t-phase HfO2 (space group P42/nmc) with 75 cation% Zr, zero pressure, one Zr24Hf8O64 SQS
functional: HSE06
shortest edge of the pseudocubic cell: 5.070 Å
middle edge of the pseudocubic cell: 5.070 Å
longest edge of the pseudocubic cell: 5.197 Å

CH2NH* → CHNH* + H* on the Si-terminated Mo3Si(110) surface
functional: RPBE//rev-vdW-DF2
activation barrier from the adsorbed reactant: 0.89 eV
energy of the transition state relative to the gas-phase reactant: -0.04 eV

CH2CHCH2* → CH2CHCH* + H* on the Si-terminated NiSi2(111) surface
functional: harmonic transition-state theory on RPBE//rev-vdW-DF2
log10 of the forward rate constant in s⁻¹ (200 °C): -0.4
log10 of the forward rate constant in s⁻¹ (300 °C): 2.2
log10 of the forward rate constant in s⁻¹ (400 °C): 4.0
log10 of the backward rate constant in s⁻¹ (300 °C, per site at unit coverages): 1.8

amorphous In-Ga-Zn oxide (In:Ga:Zn = 2:1:2), O atom (bonded to 1 In and 2 Zn; 3.54 Å from the defect) at an O vacancy holding two H (charge +2; as one H on metal and a hydroxyl; the missing O was bonded to 2 In and 2 Zn; nearest metals In at 2.2 Å, In at 2.6 Å, Zn at 2.7 Å, Zn at 3.0 Å and In at 3.8 Å)
functional: LAK on r²SCAN geometries
remark: such values missed their lab check; a learned potential made the glass; the structure isn't a minimum in HSE06
quadrupole coupling C_Q of ¹⁷O: 4.14 MHz

amorphous silicon nitride with 20 at.% incorporated H (SiN:H, simulated as Si44N62H26), reaction Si-H + H2S → Si-SH + H2 of one molecule with one Si-H bond, one site selected as typical, initial bond length 1.48 Å, attacked Si linked to 2 H and 2 N, leaving-group H to 1 Si
functional: r²SCAN+rVV10
remark: barely checked against measurements; the glass is a bond-switching model; other bonds change too; probably about 0.2 eV too low, to judge by coupled cluster on molecules
transition-state energy (relative to the free gas and the empty glass): 2.03 eV

monoclinic HfO2, point defect Ag_Hf, N↑ − N↓ equivalent to 0 μB at q = +1 and 1 μB at q = 0
functional: HISS
remark: one charge is never the lowest (negative U); from an extrapolated curve; such values missed their lab check
relaxation energy (charge +1, from the geometry of charge 0): 4.20 eV

SiO2(101) (α-cristobalite, 4.9 single silanols/nm²), band of the O-H stretch of OH bonded to Si (3 modes per cell) at the reacting site before the step O-H* + Hf(OMe)4 → O-Hf(OMe)3* + MeOH, supercell cross-section 1.6 nm²
functional: PBEsol
remark: not checked against measurements; rough, from few k-points
infrared intensity (per cell, summed over both in-plane directions): 1200 km/mol

Zr-substituted perovskite SrTiO3 (1 Zr on Ti sites per 4 formula units), (001) thin film at an equibiaxial strain of +2%, P1 phase, pseudocubic coordinates with a ≤ b, single-domain response at fixed strain and 0 K
functional: LDA
remark: the same calculation in r2SCAN+rVV10 missed its lab check; for one orientation of the dopants; the field probably drives it into or near another form; the cell is polar, so this may be a frozen ferroelectric's response; r2SCAN+rVV10 missed a lab check of how strain shifts anatase's soft mode; omits the quantum motion that keeps real SrTiO3 non-polar
polarization induced by 1 MV/cm (normal to the film, in the softer sense): 16.38 μC/cm²
energy density stored at 1 MV/cm (normal to the film, in the softer sense): 8.20 J/cm³

N_Rh defect 1.8 Å below the Rh(100) surface, N shifts off the site during geometry optimization
functional: rev-vdW-DF2
height of N above the clean surface's top atoms: 0.41 Å
displacement of N from the lattice site: 2.23 Å
distance from N to the nearest Rh: 1.97 Å
Bader charge of N: -0.77 e
largest displacement of a host atom: 0.05 Å

clean Si(100)-p(2×2) buckled-dimer surface after addition of 3.4 HBr per nm², recoil ejection of Br from the surface, outermost Br atom with 1 Br-Si bond to the surface, 5.01 eV recoil along the outward surface normal, 1.18 nm² cell, 0 K, single trajectory
functional: r²SCAN molecular dynamics
magnetic moment within the Br's atomic spheres (at 16.19 fs): 0.00 μB
magnetic moment within the Br's atomic spheres (at 33.79 fs): 0.00 μB
magnetic moment within the Br's atomic spheres (at 53.59 fs): 0.00 μB
magnetic moment within the Br's atomic spheres (at 77.79 fs): 0.00 μB
magnetic moment within the Br's atomic spheres (at 110.79 fs): 0.44 μB

zincblende InP, point defect H_P, net charge +2, off-centre H in the optimised geometry
functional: HSE06
on-site force constant of H (softest direction): 1.3 eV/Å²
on-site force constant of H (intermediate direction): 1.6 eV/Å²
on-site force constant of H (stiffest direction): 2.0 eV/Å²

the gas-phase dissociative electron attachment e⁻ + ICl2 → ICl + Cl⁻
functional: ωB97M-V//ωB97X-D3(BJ)
remark: not checked against measurements
thermochemical threshold energy at 0 K: -2.76 eV